{"formula": "ScInAl2N4", "sg": "P4/mmm", "xc": "PBEsol", "remark": "doubtful", "electron effective mass [m_e]": 0.26}